DFT results

FeBe5 (No. 216), spin polarization neglected by PBE -> density 3.43 g/cm³, cohesive energy per atom 4.00 eV atom⁻¹, DOS at E_F 0.92 per eV per atom [observed: FeBe5 (phase not stated): density = 3.289 g/cm³ (X-ray density)]
Ag2CrF6 (No. 12) by r2SCAN+U (remark: the magnetic order is undecided) -> magnetic moment 0.22 Bohr magnetons per atom
PbBiO2F (No. 129) by an optimally tuned hybrid with spin-orbit coupling -> computed E_g 2.16 eV
TlBSe3 (No. 9) by DD-RSH-CAM with spin-orbit coupling -> computed E_g 1.84 eV
LiCu3S2 (R3m), no spin by r2SCAN+rVV10 -> E_form -0.48 eV atom⁻¹
lithium nitridoborate (No. 14) by r2SCAN -> magnetic moment 0.00 Bohr magnetons per atom
BaCoN (No. 194), double counting: following, kelvin: 600 by PBEsol+DMFT at 600 K, paramagnetic -> PM-state E_gap (DMFT) 0.0 eV, largest long-lived local moment along one axis in paramagnetic DMFT 0.8 Bohr magnetons, largest unscreened (instantaneous) local moment along one axis within DMFT 1.65 Bohr magnetons
GdNiSi (No. 62) by PBE -> mean atomic volume 17.5 Å³/atom